Crystal	Space group	System	Theory	Remark	Result
FeCoSi	Pnma	-	HISS	-	average DOS within approximately ±0.4 eV of the Fermi level 0.229 states/eV per atom; spin polarisation of the electronic states near the Fermi level -26.82 %; maximum atom-resolved spin moment 2.942 Bohr magnetons
Mg3Ag4Al	I4/mmm	-	r2SCAN+SOC	-	average DOS within approximately ±0.4 eV of the Fermi level 0.225 states/eV per atom
La4YSe5	I4/mmm	Cl substituting for Se (next to 6 La), 1 in 25	DFT-LDA	-	average DOS within approximately ±0.4 eV of the Fermi level 0.515 states/eV per atom
InCu3O2	Pccm	neutral missing oxygen atom (VO), cell size N_atoms = 24	r2SCAN meta-GGA	-	average DOS within approximately ±0.4 eV of the Fermi level 0.177 states/eV per atom
V3Cr	P4/mmm	-	LDA (VWN)	-	average DOS within approximately ±0.4 eV of the Fermi level 1.348 states/eV per atom
Ru6RhAl7	P4/mmm	Mn substituting for Ru (site 3 of 3), 16.7% Mn	BEEF-vdW	-	average DOS within approximately ±0.4 eV of the Fermi level 0.669 states/eV per atom; spin polarisation of the electronic states near the Fermi level -10.51 %; net spin magnetic moment per cell 2.188 Bohr magnetons; maximum atom-resolved spin moment 2.252 Bohr magnetons
Sc3PtC	Imma	neutral Pt-on-Sc antisite (15-fold site), 30-atom cell	DFT-LDA	-	average DOS within approximately ±0.4 eV of the Fermi level 0.726 states/eV per atom
Hf2V3Co	R-3m	neutral missing cobalt atom (Va(Co)), cell size N_atoms = 24	DFT (PBEsol)	doubtful: the average over energy may be far from the value at the Fermi level itself, and can even change the other way	average DOS within approximately ±0.4 eV of the Fermi level 1.229 states/eV per atom
CaPd2GaGe	P4/nmm	neutral interstitial gallium (Ga(i)), cell size N_atoms = 30	HSE06 hybrid DFT	-	average DOS within approximately ±0.4 eV of the Fermi level 0.386 states/eV per atom
Nb3B4	C2/m	-	HSE03	-	average DOS within approximately ±0.4 eV of the Fermi level 0.262 states/eV per atom
In7Sn2	P-31m	lead-for-tin substitution (PbSn), 1 of 6 replaced	r2SCAN-L	-	average DOS within approximately ±0.4 eV of the Fermi level 0.484 states/eV per atom
Ni2AuIn	Fm-3m	-	DFT (PBEsol)	-	average DOS within approximately ±0.4 eV of the Fermi level 0.625 states/eV per atom
Y2Ir2O7	Fd-3m	selenium-for-oxygen substitution (SeO) (next to 2 Ir), 1 of 28 replaced	DFT (PBEsol)	-	average DOS within approximately ±0.4 eV of the Fermi level 0.451 states/eV per atom
TaVB3	Cmcm	neutral missing vanadium atom (Va(V)), cell size N_atoms = 50	r2SCAN+SOC	-	average DOS within approximately ±0.4 eV of the Fermi level 0.281 states/eV per atom
PdAu6Cu	P4/mmm	neutral gold antisite on the copper site (AuCu), cell size N_atoms = 32	r2SCAN meta-GGA	-	average DOS within approximately ±0.4 eV of the Fermi level 0.292 states/eV per atom
YAuGa6	P4/mmm	-	r2SCAN+SOC	-	average DOS within approximately ±0.4 eV of the Fermi level 0.241 states/eV per atom
Sc3RuPd2	P4/mmm	neutral missing palladium atom (VPd), cell size N_atoms = 24	DFT (PBEsol)	-	average DOS within approximately ±0.4 eV of the Fermi level 0.545 states/eV per atom
TiRu6Al5	C2/m	cadmium-for-aluminum substitution (CdAl) (site 1 of 3), 1 of 15 replaced	r2SCAN meta-GGA	-	average DOS within approximately ±0.4 eV of the Fermi level 0.739 states/eV per atom
MgScPtAu	F-43m	cadmium-for-gold substitution (CdAu), 1 of 16 replaced	HSE12	-	average DOS within approximately ±0.4 eV of the Fermi level 0.379 states/eV per atom
2H-NbS2	-	scandium-for-niobium substitution (ScNb), 25% Sc-doped	GFN1-xTB (tight binding)	doubtful: it relaxed to a cell whose proportions differ from the given one's by over 8%	average DOS within approximately ±0.4 eV of the Fermi level 1.147 states/eV per atom
Zr12C6As2PSe3	P-62m	-	r2SCAN+SOC	-	average DOS within approximately ±0.4 eV of the Fermi level 0.357 states/eV per atom; mixing energy relative to Zr4C2PSe and Zr4C2AsSe in the P-6m2 structure 2.112 meV per atom
CuAlGe	F-43m	neutral copper antisite on the germanium site (CuGe), cell size N_atoms = 24	MS0	-	average DOS within approximately ±0.4 eV of the Fermi level 0.283 states/eV per atom
La9In3N2	P-3m1	lead-for-indium substitution (PbIn) (site 2 of 2), 1 of 6 replaced	mBEEF	-	average DOS within approximately ±0.4 eV of the Fermi level 0.855 states/eV per atom
KLaFe2O6	P4/mmm	neutral missing oxygen atom (VO) (site 2 of 3), cell size N_atoms = 40	MS1	-	average DOS within approximately ±0.4 eV of the Fermi level 0.221 states/eV per atom; spin polarisation of the electronic states near the Fermi level -11.19 %; net spin magnetic moment per cell 31.78 Bohr magnetons; maximum atom-resolved spin moment 3.692 Bohr magnetons
CaTi3Bi4	Fmmm	tungsten-for-calcium substitution (WCa), 1 of 4 replaced	DFT (PBEsol)	-	average DOS within approximately ±0.4 eV of the Fermi level 0.582 states/eV per atom
La4RhGa3	Pmm2	Zr substituting for La (next to 7 Ga), 1 in 16	r2SCAN meta-GGA	-	average DOS within approximately ±0.4 eV of the Fermi level 0.854 states/eV per atom
ZrCoSi	Pnma	gallium-for-silicon substitution (GaSi), 1 of 8 replaced	HSEsol	-	average DOS within approximately ±0.4 eV of the Fermi level 0.439 states/eV per atom
Sc3CoCu2	Cmmm	-	r2SCAN meta-GGA	-	average DOS within approximately ±0.4 eV of the Fermi level 0.622 states/eV per atom; spin polarisation of the electronic states near the Fermi level 0.74 %; maximum atom-resolved spin moment 1.068 Bohr magnetons
La2Pt2Pd4B	I4/mmm	-	r2SCAN+SOC	-	average DOS within approximately ±0.4 eV of the Fermi level 0.330 states/eV per atom
Ta2MoVS8	Pmm2	neutral S vacancy (next to 1 Mo and 2 Ta), 24-atom cell	DFT-LDA	-	average DOS within approximately ±0.4 eV of the Fermi level 0.578 states/eV per atom; spin polarisation of the electronic states near the Fermi level -3.58 %; net spin magnetic moment per cell 1.852 Bohr magnetons; maximum atom-resolved spin moment 0.624 Bohr magnetons
Zr2V3Cr	R-3m	Hf substituting for Zr, 1 in 8	vdW-DF2	-	average DOS within approximately ±0.4 eV of the Fermi level 1.380 states/eV per atom
Mg4Zn3	R-3	Cu substituting for Mg (next to 8 Mg and 6 Zn), 1 in 16	r2SCAN meta-GGA	-	average DOS within approximately ±0.4 eV of the Fermi level 0.276 states/eV per atom